Calculated properties

According to r2SCAN with half a core hole, an O atom (neighbours Ga at 1.88 Å (which has 5 O), In at 2.09 Å (5 O), In at 2.23 Å (6 O)) in amorphous 2:2:1 indium-gallium-zinc oxide (pristine structure from quench run 1, 1 eV line broadening, absolute energy scale set by the measured peak of ZnO) (remark: not checked against measurements; a learned potential made the glass) has a σ<sub>peak</sub> (O K-edge absorption, 1st of 2 peaks) of 0.80 Mb and a X-ray absorption cross-section σ at the 2nd of 2 O K-edge peaks of 0.99 Mb.
At the ωB97X-D3(BJ) level, gaseous CBr2⁺ (doublet, cation of: dibromomethylene) shows a Hirshfeld charge on C of 0.11 e, a charge on each bromine atom by Hirshfeld partitioning of 0.44 e, a spin population (Hirshfeld) of the carbon atom of 0.62 and a Hirshfeld spin population per Br atom of 0.19.
According to HISS, substitutional N at the O site in amorphous InGaZnO<sub>4</sub> quenched at 3 K/ps (remark: a learned potential made the glass; not checked against measurements, and a related check on crystals missed) has a σ(ΔE<sub>rxn</sub>) over sites for filling V_O from ½N<sub>2</sub> (q = 0 → -1, E<sub>F</sub> = E<sub>C</sub>) of 0.53 eV and a σ(ΔE<sub>rxn</sub>) over sites for filling V_O from ½N<sub>2</sub> (q = +2 → -1, E<sub>F</sub> = E<sub>C</sub>) of 1.17 eV.
According to r2SCAN+rVV10, Mo(CO)6 adsorbed on pristine Cu(111) (A = 0.88 nm² per cell) has a Δμ<sub>z</sub> of the cell on adsorption, with z along the outward normal and positive meaning positive end outward of 0.01 e Å, a work function change upon adsorption of 0.01 eV, a ΔZPE for adsorption of -0.06 eV and an adsorption entropy ΔS<sub>ads</sub> at 250 °C and 1 bar, harmonic approximation of -175 J/(mol K).
At the PBEsol + non-self-consistent spin-orbit coupling on rescaled r2SCAN geometries level, an isolated 0.69 nm thick (100) slab of niobium monoarsenide (I4<sub>1</sub>md, tetragonal) (4-monolayer film, J ∥ [001], 300 K) (remark: not checked against measurements; a slightly lower magnetic state may exist) shows a G<sub>ball</sub>/W of 2.03 G₀/nm, a Sharvin conductance per unit area of 0.229 ×10¹⁵ S/m², a ballistic G/A as a fraction of the bulk value of 11.4 and a CRTA conductivity divided by the bulk value at identical τ of 9.41.
At the r2SCAN+rVV10 level, H2O adsorbed on a full inhibitor layer of trimethoxy(propyl)silane (bound by Si(nPr)(OMe)3 + H* → SiC5H13O2* + CH4O; 2.5 per nm²) on amorphous HfO<sub>2</sub> with 6.7×10¹⁴ OH/cm² (A = 1.19 nm² per cell) (remark: one patch of a glass that a learned potential made) shows a Δμ<sub>z</sub> of the cell on adsorption, with z along the outward normal and positive meaning positive end outward of 0.21 e Å, a ΔZPE for adsorption of 0.11 eV and an adsorption entropy ΔS<sub>ads</sub> at 250 °C and 1 bar, harmonic approximation of -144 J/(mol K).
According to PBEsol ΔSCF on HSE06 geometries, a Hf atom (bonded to 7 O at 2.04 to 2.28 Å; 2.5 Å from the defect's centre; 1.4 Å into the orthorhombic Hf0.5Zr0.5O2 from the interface) at an O vacancy (charge 0; 0.7 Å into the amorphous SiO2 from the interface) in a stack of (100)-oriented orthorhombic Hf<sub>0.5</sub>Zr<sub>0.5</sub>O<sub>2</sub> on amorphous SiO<sub>2</sub> (remark: atoms' shifts narrowly missed their lab check; one small model of the interface; the alloy is an ordered stand-in; atoms move off their sites; the frozen core made Hf's shifts 21% too large in test molecules) has a core-level Hf 4f binding-energy shift (relative to the mean line inside the orthorhombic Hf0.5Zr0.5O2 without the defect) of 0.18 eV, an initial-state part of the Hf 4f shift (relative to the mean line inside the orthorhombic Hf0.5Zr0.5O2 without the defect) of 0.07 eV and a final-state term of ΔE<sub>B</sub>(Hf 4f) relative to the mean E<sub>B</sub> inside defect-free orthorhombic Hf<sub>0.5</sub>Zr<sub>0.5</sub>O<sub>2</sub> of 0.11 eV.
At the dielectric-dependent r2SCAN hybrid on r2SCAN geometries level, the sessile Lomer edge dislocation in aluminum monophosphide (F-43m, cubic) (Burgers vector 1/2⟨110⟩, line along ⟨110⟩, glide plane (001), core structure: 5/7 ring, dipole array with cores 19 Å apart) (remark: not checked against measurements; the crystal between the cell's cores is strongly sheared) shows a dislocation line energy (core + elastic), average of the Al and P cores of 1.280 eV/Å.
According to HSE06, Zn+W co-substituted ZrO<sub>2</sub> with the tetragonal P42/nmc structure (cation-site fractions: 3.12% Zn, 3.12% W) (no applied stress, one SQS realization with cell contents Zr<sub>30</sub>ZnWO<sub>64</sub>) (remark: not checked against measurements; the tetragonal cell is distorted, and is tetragonal only on average) has a smallest of the three pseudocubic lattice parameters of 5.075 Å, an intermediate axis length of the pseudocubic unit cell of 5.077 Å and a longest pseudocubic axis of 5.240 Å.
According to r2SCAN on r2SCAN+rVV10 geometries, one HF molecule in fluorinated silica glass (SiOF) at 7 at.% F (simulated as Si<sub>36</sub>F<sub>8</sub>O<sub>68</sub>) (one amorphous cell, at its Si7O7 ring bottleneck, nearest atom 2.06 Å from the center in the gas-free matrix, minimum penetrant–matrix distance H–O 1.77 Å) (remark: not checked against measurements; the glass is a bond-switching model) has an E<sub>TS</sub> − E<sub>gas</sub> for permeation (TS: highest point of the easiest path through the glass, gas: free-gas reference state) of 0.09 eV and a diffusion activation energy E<sub>D</sub> (maximum along the most favourable pathway through the glass, measured from the most stable site) of 0.45 eV.
According to PBE0-D3(BJ)//ωB97X-D3(BJ), the process WOF<sub>4</sub>(g) + e⁻ → WOF<sub>3</sub>(g) + F⁺(g) + 2e⁻ (remark: not checked against measurements) has a thermodynamic threshold energy at 0 K of 22.88 eV.
According to HSE06//r2SCAN+rVV10, the removal of one surface atom as YCl3(g) on HCl-adsorbed bixbyite Y<sub>2</sub>O<sub>3</sub>(111) (9.3 HCl/nm², initially bare) (surface area of 1.94 nm² per cell) (remark: not checked against measurements; a rebuilt layer, which a real surface needn't reach; an upper bound) has a ΔE<sub>rem</sub> (minimum over sites found, any ligands supplied by the surface) of 2.11 eV.
At the transition-state theory on rev-vdW-DF2//r2SCAN+rVV10 level, tricarbonyl(trimethylenemethane)ruthenium adsorbed on a full inhibitor layer of trimethoxy(propyl)silane (bound by Si(nPr)(OMe)3 + H* → SiC5H13O2* + CH4O; 2.0 per nm²), less one molecule per cell, on native oxide of tungsten, modeled as amorphous WO<sub>3</sub> with 4.1 OH per nm² (1.46 nm² surface unit cell, gas-phase pressure of 10 Pa) (remark: not checked against measurements; one patch of a glass that a learned potential made; with estimated vibrations) shows a lg θ<sub>eq</sub> for molecular adsorption at 250 °C, with no reactions considered of -7.3.
At the LDA level, wurtzite AlN with Ca on 33.3% of the cation sites and V on 16.7% of the cation sites (stress-free, one quasi-random Al24Ca16V8N48 cell) shows a longitudinal bulk acoustic wave velocity along the c axis, open circuit of 7.62 km s⁻¹.
At the PBE0-D3(BJ)//ωB97X-D3(BJ) level, the gas-phase ligand exchange SnCl4 + Zn(C2H5)2 → Sn(C2H5)Cl3 + Zn(C2H5)Cl (remark: not checked against measurements) shows a H(products) − H(reactants) at 298 K of -107.1 kJ mol⁻¹.
According to ωB97X-D3(BJ), gaseous Zr(NH2)4 (name: tetraamidozirconium) has a zirconium–nitrogen distance (centre to ligand) of 2.051 Å, a smallest N–Zr–N bond angle of 108 ° and a widest angle at zirconium between two Zr–N bonds of 110 °.